Calculated properties

With RPBE, we obtain for zinc diffusion in bulk face-centered cubic aluminum (remark: the same calculation in r2SCAN missed its lab check) an energy barrier for migration of the pair formed by Zn on an Al site and an Al vacancy of 0.57 eV.